Computed values

rev-vdW-DF2 gives an ordered monolayer of the carboxylic acid C13H26O2 (R-COOH → RCOO* + H*, R = dodecyl, H* on a surface anion) on unfunctionalized AlN(10-10) (2.59 molecules per nm², 2 per cell) (remark: not checked against measurements) a per-molecule reaction energy ΔEr (from the uncoated surface and gaseous reactant, ΔEr < 0 favorable) of -5.35 eV and a reaction energy per unit area relative to the uncoated surface and gas-phase molecules (negative = favorable) of -13.9 eV/nm².

ωB97M-V/SMD//B3LYP-D4 gives neutral aqueous hydrolysis of Si(OH)F2–OSiH3 (a cluster mimicking SiO2) at the Si–O bond (no further explicit waters, etchant at 1 mol/L, associative path) (remark: this method missed its lab check) an electronic energy of the entrance-channel complex relative to the separated-reactant asymptote of -24.9 kJ mol⁻¹, an electronic energy change from the separated reactants to the first transition state (forming the Si-O bond) of -3.7 kJ mol⁻¹, a ΔE_elec of the intermediate (adduct) vs. separated reactants of -10.5 kJ mol⁻¹, an electronic energy of TS2 (Si-O bond cleavage and H transfer) relative to the separated reactants of 91.9 kJ mol⁻¹ and a ΔE_elec of the product complex vs. separated reactants of -3.6 kJ mol⁻¹.

optB88-vdW//rev-vdW-DF2 predicts that the breakup of surface-bound Mo(PF3)6 into adsorbed Mo(PF3)5 and PF3 fragments on the (110) face of molybdenum already carrying 6.8 NH per square nanometer (1.75 nm² cell) (remark: the same calculation in rev-vdW-DF2 missed its lab check on clean surfaces' barriers; only an estimate, as no saddle converged; the clean surface's value is doubtful) has a transition-state energy relative to that on the clean surface, both referenced to the gas phase of -0.10 eV.

HSE06 hybrid DFT predicts that Na on Ga's site in GaAl7N8 (Cm) (an ordered alloy) (remark: a further charge may be stable) has a q_max (stable charge states) of 1 e and a lowest stable charge state of -2 e.

DD-PBE0 on r²SCAN geometries predicts that an extra Ge atom in hydrogenated amorphous carbon (a-C:H) with 36% H (charge 0, mean over cells) (remark: not checked against measurements; the glass is a bond-switching model; an electronic state is unsure; charge or spin leaves the guest in some cells; a lower path may be missing; the glass settles at the lowest site, which raises the barrier) has a migration energy barrier to a distance of 10 Å, referenced to the lowest site of 2.80 eV.

r2SCAN meta-GGA gives an In atom (bonded to 5 O; 3.77 Å from the defect) at an O vacancy (charge 0; the missing O was bonded to 3 In; nearest metals In at 1.7 Å, In at 2.1 Å, In at 3.4 Å, In at 3.6 Å and In at 3.8 Å) in amorphous In-Zn oxide (In:Zn = 2:1) (remark: such values missed their lab check, which had only other elements; a learned potential made the glass; it may ionize in a larger cell) a ¹¹⁵In quadrupole coupling C_Q (eQV_zz/h) of -199 MHz and a ηQ of 0.83.

rev-vdW-DF2 predicts that S out-diffusion at the Cu(100) surface (1.7 S atoms/nm², from its most stable site 2.15 to 4.3 Å deep to that on the surface) (remark: not checked against measurements; the saddle leads to a state with a displaced host atom) has an overall classical barrier height (ZPE excluded) of 0.10 eV, a ZPE correction to Ea of -0.02 eV and an attempt frequency ν0 (T = 300 °C) of 5.9e+12 s⁻¹.

rev-vdW-DF2 gives the reaction Ru(Cp)* → Ru* + (Cp)* on Al-terminated RuAl(100) precovered with 7.4 Al per nm² (1.07 nm² cell) (remark: this method puts whole depositions too far uphill) a reaction energy at infinite separation of the adsorbed species of 1.69 eV.

RPBE//r²SCAN+rVV10 gives the etch step CHF3(g) → CHF2 (on 1 O) + F (on 1 Ge) (CHF3 breaking its C-F bond) on bare (110) surface of rutile GeO2 (1.07 nm² cell) (remark: not checked against measurements; a lower path may exist; sensitive to the slab's thickness) an activation energy from the adsorbed state of 1.36 eV, a TS energy relative to isolated reactants of 1.54 eV, a reverse barrier of 2.08 eV and an overall Ea (max. rise from any state to a later state) of 1.54 eV.

HSE06 ΔSCF on r²SCAN geometries gives an In atom (with a share of the trapped electrons; neighbours O at 2.08, 2.12, 2.47 and 2.56 Å; nearest metal Zn at 2.54 Å; 1.86 Å from the defect) at an O vacancy holding one H (charge -1; as H on metal; the missing O was bonded to 1 In and 2 Zn; nearest metals Zn at 1.7 Å, In at 1.9 Å, Zn at 2.0 Å, Zn at 3.1 Å and Zn at 3.4 Å) in In-Zn-O in the amorphous phase (In:Zn at. ratio 1:1) (remark: not checked against measurements; a learned potential made the glass; it may ionize in a larger cell; metals trap two of the electrons, and in HSE06 such forms are almost never as stable as charge +1; without the cell's charged background, about 0.2 eV higher per unit of positive charge) an In 3d core-level shift (CLS) from the mean In binding energy in the pristine film of -0.76 eV.

r²SCAN+rVV10 gives anatase TiO2 with 4 P for Ti and 1 Ti vacancy in 12 formula units (lowest arrangement found, stress-free, space group P1) (remark: not checked against measurements; the anatase cell is partly reconstructed) an effective coordination number (ECoN) of P of 4, a Δr_max(P) from the ideal site of 0.96 Å and a Δr_max(O) from the ideal site of 1.81 Å.

RPBE//rev-vdW-DF2 predicts that Ir(CH2CHCH2)3* + O* → Ir(CH2CHCH2)2(CH2CCH2)* + OH* on Ir(111) (7.4 O/nm² precoverage) (1.61 nm² cell) (remark: the barrier may be too low, as DFT didn't follow the whole path; it binds differently on the clean surface; the clean surface's cell may differ in width) has a transition-state energy relative to that on the clean surface, both referenced to the gas phase of 0.64 eV.

r²SCAN with a full core hole predicts that an O atom (neighbours Ga at 1.91 Å (which has 4 O), Zn at 1.98 Å (4 O), Zn at 2.12 Å (4 O), Zn at 2.13 Å (5 O); 2.46 Å from the defect) at an O vacancy (charge +2; the missing O was bonded to 1 In, 1 Ga and 2 Zn; nearest metals Zn at 1.5 Å, Ga at 2.3 Å, In at 2.4 Å, Ga at 3.2 Å and Zn at 3.3 Å) in a-InGaZnO4 at a low density of 5.53 g/cm³ (remark: such values missed their lab check; a learned potential made the glass) has a chemical shift of the O K absorption edge onset vs. the same atom with the defect absent of -0.19 eV and a defect-induced shift of the same atom's O K-edge absorption centroid of -0.66 eV.

HSE06 hybrid DFT gives the Si_Al–Ga_Al complex in α-Al2O3 (charge 0, spin 1/2, about C3 symmetry, nucleus: Ga with 3 O at 1.96 Å, part of the defect and with the most spin) (remark: this charge is never the stable one; the isotropic part lacks core polarization) a ⁶⁹Ga principal hyperfine coupling constant (smallest in magnitude) of 9001 MHz, a ⁶⁹Ga A-tensor eigenvalue of intermediate magnitude of 9001 MHz and a ⁶⁹Ga principal hyperfine coupling constant (largest in magnitude) of 9021 MHz.

r²SCAN+rVV10 predicts that the band of the bend of CH bonded to two C (mixed with the C-C stretch of CH bonded to two C; bend of CH bonded to two C and Ru; the 3rd highest in wavenumber of 6 such; one mode per cell) at the reacting site after the step RuCp2 → Ru(C5H5)* + C5H5* on bare Al(111) (1.1 nm² cell) (remark: not checked against measurements; the product may have lower forms) has a surface-normal component of the infrared intensity per cell of 0.0 km/mol.

HSE06 hybrid DFT gives a-InGaZnO (In:Ga:Zn = 1:1:2) with one O atom replaced by F (at an O site originally bonded to Ga at 1.80 Å, Ga at 1.88 Å, Zn at 1.96 Å) (remark: a learned potential made the glass; not checked against measurements; one site in one model) a Fermi level, counted upwards from the conduction band minimum, at which the ion takes two electrons and parts into a neutral O vacancy and a distant ion (charge +1) of 0.26 eV.

r²SCAN+rVV10 gives the band of the skeletal bend at C bonded to three C and Ru (mixed with the C-C stretch of CH2 bonded to two C; antisymmetric Ru-C stretch of CH bonded to two C and Ru; the lower in wavenumber of 2 such; one mode per cell) at the reacting site after the step N-H* + Ru(EtCp)(dmpd) → N-Ru(EtCp)* + Hdmpd (dmpd = 2,4-dimethylpentadienyl) on β-Si3N4(0001) with 6.0 NH2 and 6.0 NH per nm² (1.5 nm² cell) (remark: such values missed their lab check in r2SCAN+rVV10; the product may have lower forms) a harmonic wavenumber of 600 1/cm and a harmonic freq. (deuterated, H → D) of 537 1/cm.

ωB97M-V/SMD//B3LYP-D4 predicts that the first transition state (TS1) along the pathway by which H3PO4 breaks the Ta–O bond of TaO(OH)2-OTaO(OH)2 (a cluster representing Ta2O5) in water (4 further explicit waters, etchant at 1 mol/L, a path on which the metal first binds the new group; at this point: Ta-O forms) has a Ta-O Wiberg bond order (bond to the leaving group) of 0.91, an intrinsic atomic orbital (IAO) charge on the Ta center of 2.06 e, a q_IAO(leaving O) of -0.79 e and a Wiberg bond index of the forming Ta–O bond of 0.06.

r²SCAN+rVV10 gives a GaN(10-10) slab with 9.1 HBr per nm² adsorbed on its originally bare surface (0.99 nm² cell) (remark: a rebuilt layer, which a real surface needn't reach) a ⟨q_Bader⟩ before modification, surface N sites taking up 1 added H of -1.60 e, an average Bader charge on surface N atoms with 1 added H, after surface modification of -1.52 e, a starting mean length of the surviving N–Ga back bonds at surface N to which 1 added H will be bonded of 1.873 Å and a post-modification average N–Ga back-bond distance (unbroken bonds) at surface N sites with 1 added H of 1.929 Å.

r2SCAN meta-GGA gives the Y_Cu defect in θ-CuAl2 (I4/mcm) (remark: not checked against measurements) a minimum principal component of the elastic dipole tensor (positive = expansive) of 14.1 eV, a middle principal value of the elastic dipole tensor Pij (positive = expands the crystal) of 17.0 eV and a maximum eigenvalue of the elastic dipole tensor Pij (positive = expansive) of 30.0 eV.

r²SCAN on HSE06 geometries gives the V_O–Si_Y complex in cubic Y2O3 (charge 0, spin 1/2, on the Y site with 6 O at a mean 2.28 Å, about C1 symmetry, nucleus: O with 1 Si at 1.68 Å and 3 Y at 2.41 to 2.48 Å, 1.68 Å from the atom with the most spin) (remark: this charge is never the stable one) an eQV_zz/h at the ¹⁷O nucleus of -2.36 MHz and a Voronoi atomic spin population ρ of 0.046 electrons.

HSE06 hybrid DFT gives the Ru_Ti defect in tetragonal SrTiO3 (net spin 2 μB at charge 0 and 1 μB at charge -1) (remark: depends on the cell's size; may include a distortion of the host itself) an acceptor level (0/−) above Ev of 2.33 eV and an acceptor level (0/−) below Ec of 1.02 eV.

HSE06 hybrid DFT gives the Ge_C–B_C complex in C (Fd-3m) (in its lowest form at each charge) a formation energy relative to the unstrained crystal at -1.5% hydrostatic volume strain, defect charge 0 of 539 meV, a formation energy relative to the unstrained crystal at +1.5% hydrostatic volume strain, defect charge 0 of -528 meV, a strain-induced change in formation energy of the defect in charge state 0, most favourable orientation, (001) biaxial strain of -2% of 1244 meV, a strain-induced change in formation energy of the defect in charge state 0, most favourable orientation, (001) biaxial strain of +2% of -1253 meV, a formation enthalpy change of the defect in charge state 0 with uniaxial loading along [110] to -1% strain, preferred orientation of 264 meV and a formation enthalpy change of the defect in charge state 0 with uniaxial loading along [110] to +1% strain, preferred orientation of -347 meV.

r2SCAN meta-GGA gives a Zn atom (bonded to 4 O; 3.82 Å from the defect) at an O vacancy (charge 0; the missing O was bonded to 2 In and 2 Zn; nearest metals In at 1.2 Å, Zn at 2.0 Å, In at 2.5 Å, Zn at 2.7 Å and Zn at 3.6 Å) in In-Zn-O in the amorphous phase (In:Zn at. ratio 1:5) (remark: such values missed their lab check; a learned potential made the glass) a ⁶⁷Zn quadrupolar coupling constant C_Q of 12.6 MHz and a ηQ of 0.51.

GGA-PBEsol gives the band of the scissor of NH2 bonded to Hf (one mode per cell) at the reacting site after the step O-HfBr3* + NH3 → O-HfBr2(NH2)* + HBr (earlier: HfBr4 binds at O-H and loses Br as HBr) on (101) surface of α-cristobalite SiO2 with 4.9 Q³ silanols/nm² (1.6 nm² cell) (remark: not checked against measurements; another conformer than in r2SCAN+rVV10; the product may have lower forms) a surface-normal component of the infrared intensity per cell of 7.6 km/mol.

PBE0-D3(BJ)//ωB97X-D3(BJ) gives the gas-phase reaction Si(OCH3)4 + N2H4 → Si(NHNH2)(OCH3)3 + CH3OH a ΔHr(T = 298 K) of 45.8 kJ mol⁻¹.

PBEsol on HSE06 geometries predicts that Bi on Hf's site in HfSiO4 (I41/amd) (charge 0, spin 1/2, about D2d symmetry, nucleus: Si with 4 O at 1.62 to 1.63 Å, 3.03 Å from the atom with the most spin, mean of 2 alike) (remark: the isotropic part lacks core polarization) has a Si-29 contact hyperfine constant of 3.35 MHz and an anisotropic ²⁹Si hyperfine constant b (A∥ = a + 2b) of -0.49 MHz.

DD-RSH-CAM predicts that Ir on Sb's site in stibnite Sb2S3 (Pnma) (on the 4c site with 5 S neighbours at a mean 2.70 Å) (remark: this charge state isn't settled) has a shortest Ir–S bond length, q = -4 of 2.33 Å and a distance of the Ir atom from the lattice site, charge -4 of 0.42 Å.

RPBE on r²SCAN+rVV10 geometries gives the short-circuited Mo(110)/Pca2_1-Hf0.5Zr0.5O2(001)/Mo(110) heterostructure (8 cation planes thick, ordered alloy, bcc Mo strained to fit the film, abrupt single-domain model, polarization counted from cubic fluorite, with 1/2 O removed and 1/2 N added for each outermost cation at its top interface, polarized toward the top interface) (remark: not checked against measurements) an Ez in the film (+z along the out-of-plane polarization) of -0.7 MV/cm.

RPBE predicts that Cu diffusion along the coincidence interface of Ru(0001) with Ti-terminated TiN(111) (matched at 16:13 surface cells, rotated by 13.9°, TiN strained by 0.3% and 0.3%) (remark: the same calculation in r2SCAN missed its lab check; an idealized interface) has an Em of the substitutional Cu–Ru vacancy pair along [2-1-10] of 2.18 eV and an Em of the substitutional Cu–Ru vacancy pair along [01-10] of 2.18 eV.

ωB97M-V/C-PCM//B3LYP-D4 with no outer waters gives [Ge(OH)4](aq) + C7H6O3 ⇌ [Ge(C7H5O3)(OH)3(H2O)](aq) (ligand, in any protonation state: salicylate) (remark: not checked against measurements, and ωB97M-V/SMD's mean absolute error on binding constants is 9.3 log units) a log K value for the reaction at 25 °C of -5.2.

harmonic transition-state theory on optB88-vdW//rev-vdW-DF2 gives the reaction of adsorbed cyclo[C(CH)CHCHCHCH] with adsorbed O to adsorbed cyclo[C(C)CHCHCHCH] and OH on Rh(100) (remark: the same calculation in rev-vdW-DF2 missed its lab check on barriers) a log10 of the forward rate constant in site⁻¹ s⁻¹ at 200 °C and unit coverages of 1.7, a log10 of the forward rate constant in site⁻¹ s⁻¹ at 300 °C and unit coverages of 3.6, a log10 of the forward rate constant in site⁻¹ s⁻¹ at 400 °C and unit coverages of 5.0 and a log10 of the site-normalized backward rate constant in s⁻¹ at unit coverages, 300 °C of 3.4.